Fm-3m YN(100) on F-43m GaAs(100) by r²SCAN+rVV10 => W_sep 1.18 J m⁻², shortest film–substrate distance 1.95 Å, interface dipole -1.81 eV
P63/mmc Mg(0001) on Pm-3m FeRh(111) by r²SCAN+rVV10 => W_sep 3.29 J m⁻², shortest film–substrate distance 2.49 Å, contact potential difference (CPD) -0.810 eV
NdN (100)/SnO2 (100) junction by r²SCAN+rVV10 => W_sep 0.974 J m⁻², shortest film–substrate distance 2.46 Å, interface dipole -2.44 eV
Pt (111)/TaN (11-20) (P-6m2) junction, lattice match 3 by r²SCAN+rVV10 => W_sep 4.36 J m⁻², shortest film–substrate distance 2.06 Å, contact potential difference (CPD) 1.15 eV
CeO2 (111)/GaAs (111)A junction, lattice match 3 by r²SCAN+rVV10 => W_sep 1.54 J m⁻², shortest film–substrate distance 1.90 Å, interface dipole -0.293 eV
Pm-3m BaSnO3(100) on I41/amd ZrSiO4(110) by r²SCAN+rVV10 => W_sep 1.32 J m⁻², shortest film–substrate distance 2.00 Å, interface dipole -1.71 eV
LaYO3 (100)/tetragonal GeO2 (100) junction by r²SCAN+rVV10 => W_sep 1.59 J m⁻², shortest film–substrate distance 1.82 Å, interface dipole -2.86 eV
SnTe (111)/Sr3GaN3 (0001) junction by r²SCAN+rVV10 => W_sep 0.735 J m⁻², shortest film–substrate distance 2.21 Å, interface dipole 1.59 eV
I4/mmm La2BiO2(101) on Cmcm LaRh(010) by r²SCAN+rVV10 => W_sep 1.42 J m⁻², shortest film–substrate distance 2.46 Å, contact potential difference (CPD) 0.354 eV
AlGaAs2 (001) [zincblende (100)]/LiH (100) junction by r²SCAN+rVV10 => W_sep 0.576 J m⁻², shortest film–substrate distance 1.80 Å, interface dipole 1.49 eV
hexagonal CdS (11-20)/rhombohedral Al2O3 (01-12) junction, lattice match 3 by r²SCAN+rVV10 => W_sep 0.995 J m⁻², shortest film–substrate distance 2.27 Å, interface dipole 0.127 eV
N-terminated antiperovskite-structured Ti3AlN (001)/Ag (111) interface by r²SCAN+rVV10 => W_sep 1.88 J m⁻², adhesion work (no more than twice the surface energy of the metal) 1.88 J m⁻², contact angle 58.6 degrees, equilibrium interface separation deq 2.42 Å
Fm-3m Au(111) on R-3c Ti2O3(0001) by r²SCAN+rVV10 => W_sep 2.18 J m⁻², shortest film–substrate distance 2.79 Å, contact potential difference (CPD) 1.73 eV
Na3OCl (100)/SrS (100) junction by r²SCAN+rVV10 => W_sep 1.37 J m⁻², shortest film–substrate distance 2.42 Å, interface dipole -0.789 eV
NbPd3 (001)/LiZnP (110) junction by r²SCAN+rVV10 (remark: this method failed a lab check: work of separation) => W_sep 2.54 J m⁻²
I41/amd ZrSiO4(100) on I41/amd HfSiO4(100) by r²SCAN+rVV10 => W_sep 2.65 J m⁻², shortest film–substrate distance 2.11 Å, interface dipole -0.235 eV
MgPd (100)/Sr4As2O (001) junction by r²SCAN+rVV10 (remark: this method failed a lab check: work of separation) => W_sep 1.52 J m⁻²
R-3m RbTbS2(0001) on R-3c Al2O3(0001) by r²SCAN+rVV10 => W_sep 0.479 J m⁻², shortest film–substrate distance 2.51 Å, interface dipole -2.71 eV
NaF (100)/BaSnO3 (100) junction by r²SCAN+rVV10 => W_sep 0.751 J m⁻², shortest film–substrate distance 2.16 Å, interface dipole -1.17 eV
Pnma LaGaO3(110) on R-3c Ga2O3(01-12) by r²SCAN+rVV10 => W_sep 1.85 J m⁻², shortest film–substrate distance 1.90 Å, interface dipole -1.13 eV
Si (110)/LaOS (201) junction by r²SCAN+rVV10 => W_sep 1.60 J m⁻², shortest film–substrate distance 1.65 Å, interface dipole 1.10 eV
Au (100)/Sr3P4 (010) junction by r²SCAN+rVV10 (remark: this method failed a lab check: work of separation) => W_sep 1.29 J m⁻²
TaMoN (001)/CaSc2O4 (001) junction by r²SCAN+rVV10 (remark: this method failed a lab check: work of separation) => W_sep 1.86 J m⁻²
fluorite-structured CaF2 (110)/In (101) interface by r²SCAN+rVV10 (remark: this method failed a lab check: a work of adhesion's change between two substrates) => W_sep 0.420 J m⁻², adhesion work (no more than twice the surface energy of the metal) 0.416 J m⁻², contact angle 101 degrees
NdCd (111)/TiS2 (0001) junction by r²SCAN+rVV10 (remark: this method failed a lab check: work of separation) => W_sep 2.16 J m⁻²
hexagonal NbN (10-11)/Ti5Se4 (110) junction by r²SCAN+rVV10 => W_sep 2.22 J m⁻², shortest film–substrate distance 2.18 Å, contact potential difference (CPD) -0.115 eV
P63/mmc YCuO2(11-20) on F-43m GaN(111)A by r²SCAN+rVV10 => W_sep 2.47 J m⁻², shortest film–substrate distance 1.88 Å, interface dipole 0.245 eV
Pb (111)/Hf5Te4 (110) junction, lattice match 2 by r²SCAN+rVV10 => W_sep 0.880 J m⁻², shortest film–substrate distance 3.06 Å, contact potential difference (CPD) 0.345 eV
Al (111)/SrBi2O4 (100) junction, lattice match 2 by r²SCAN+rVV10 (remark: this method failed a lab check: work of separation) => W_sep 0.505 J m⁻²
BaCu2O2 (001)/KMnF3 (100) junction by r²SCAN+rVV10 => W_sep 1.58 J m⁻², shortest film–substrate distance 1.99 Å, interface dipole -0.437 eV
SrNb4O6 (001)/Al (100) junction, lattice match 2 by r²SCAN+rVV10 => W_sep 1.31 J m⁻², shortest film–substrate distance 2.80 Å, contact potential difference (CPD) -1.42 eV
Fd-3m ZnGa2O4(111) on I4/m CsAgO(100) by r²SCAN+rVV10 => W_sep 1.39 J m⁻², shortest film–substrate distance 1.77 Å, interface dipole 2.24 eV